Calculated properties

Formula, Symmetry, Method, Remark, Result
Ti5Al, No. 189, r2SCAN, -, electron population outside the atomic regions per formula unit 0.02
C10H8Br2N2Pb, No. 15, r²SCAN+rVV10, -, K_0 12 GPa
Dy3CuSiSe7, No. 173, HSE06, 4f levels left out, theoretical energy gap 2.43 eV
Al2BiSb, No. 122, r²SCAN+rVV10, -, K_0 52 GPa
Y4AsPSe2, P2/m, r2SCAN, -, bandwidth of hyperbolic dispersion 0.00 eV; mean interband ε″ (800–2500 nm) 3.7
TiHg2Cd, P4/mmm, r2SCAN, -, K_0 78 GPa
La2IrGa, No. 11, r2SCAN, -, "free-carrier plasma frequency 3.20 eV; RMS Fermi velocity 3.56 ×10⁵ m/s; ρ_0λ product 18.4 ×10⁻¹⁶ Ω m²; ħω_p,min 2.72 eV; max. plasma freq. 3.90 eV; ρ × λ (best axis) 13.5 ×10⁻¹⁶ Ω m²"
La14AlBi, No. 123, r2SCAN, -, d ln μ/d ln V of the magnetic moment μ 2.52; inverse volume compressibility 29.8 GPa
ZrTi2In5, No. 139, r2SCAN, -, C11 155 GPa; C12 70.6 GPa; C13 56.9 GPa; C33 148 GPa; C44 63.4 GPa; C66 67.9 GPa
Ba2MoN3, No. 2, r2SCAN, -, theoretical direct band gap 0.78 eV
K2TeSe2, No. 36, r²SCAN+rVV10, -, mean atomic volume 31.3 Å3/atom
CuZn11Mo12O48, No. 1, r²SCAN+U, -, O 2p electron count per atom (filled states) 4.9; O 2p-band center vs. VBM (occupied states) -2.30 eV
CuCd2GaS4, No. 8, r²SCAN + spin-orbit coupling, -, valence-band spin-splitting energy 0.00 meV; linear-in-k valence-band spin-splitting parameter 0.09 eV Å; conduction-electron spin splitting 0.00 meV; conduction-band spin-splitting coefficient α 0.18 eV Å
CsMgVCl6, C2, r²SCAN+U+rVV10, -, abs(C_Q) for Mg 0.836 MHz; Mg NQR frequency ν_NQR (highest line) 0.235 MHz; V_zz(V) 7.02 ×10²¹ V/m²; asymmetry parameter η of the V EFG tensor 0.64; abs(C_Q) for V 8.83 MHz; V NQR frequency ν_NQR (highest line) 1.81 MHz
LaCu3Pd4O12, No. 204, r²SCAN+U, -, La 5d electron count per atom (filled states) 1.1; occupied La 5d band centre relative to E_F -4.16 eV; La 4f electron count per atom (filled states) 0.2; occupied La 4f band centre relative to E_F -2.91 eV; Cu 3d electron count per atom (filled states) 9.2; occupied Cu 3d band centre relative to E_F -4.19 eV
CsUTeO6, No. 74, r²SCAN shifted to the HSE06 gap, -, direct absorption edge (α = 1 μm⁻¹) 4.60 eV; theoretical energy difference ΔE (absorption onset minus band gap) 1.74 eV; direct absorption edge (α = 10 μm⁻¹) 5.77 eV; direct-transition absorption coefficient α(589 nm) 0.00 per μm; ideal solar cell efficiency for a 0.5 μm thick absorber with direct absorption only 0.1 %